Within HSE06@PBE, a Sr₃P₄(010) slab (space group Fdd2, orthorhombic) (film 4.3 angstroms in thickness) is found to have an ionization potential (IP) of 3.59 eV.
Within RPBE, ZrTiSi₂O₈ (space group P3, trigonal) is found to have a formation energy referenced to the P321 phases of ZrSiO₄ and TiSiO₄ of -5.003 meV atom⁻¹.
Within r²SCAN, AgAl (space group P6̄m2, hexagonal) is found to have an average DOS within approximately ±0.2 eV of the Fermi level of 0.217 states/eV per atom and a ⟨vF⟩ of 10.39 10⁵ m/s.
A neutral Hf vacancy in ZrTiHf2C2N2 (space group P4/mmm) (32-atom cell, from the pure elements) was studied in r²SCAN+SOC (remark: doubtful: it includes the strain energy of another functional's geometry), where its formation energy E_f equals 6.48 eV.
Within r²SCAN, an oxygen atom occupying a nitrogen lattice site (O_N) (site 2 of 4) in Ga₅AlN₄As₂ (space group P3m1, trigonal) (on 1 of 12 sublattice sites) is found to have a theoretical E_LUMO − E_HOMO of 0.000 eV.
Within r²SCAN, a ZrVP(001) slab (space group Pnma, orthorhombic) (film 3.9 angstroms in thickness) is found to have an average DOS within approximately ±0.2 eV of the Fermi level of 0.928 states/eV per atom.
GaAl₅Sb₆ (space group Pm, monoclinic) was studied in PBEsol, where its atomic volume equals 29.2 Å^3/atom.
Within PBEsol, the (11-20) surface of NaBa3N (space group P63/mmc) (8.3 Å film) is found to have a work function of 2.57 eV.